Computed values

GGA-PBEsol run on Y2TeS [P6_3/mmc, No. 194], Se(S) defect, site fraction 1/8 finished: substitution energy = 0.63 eV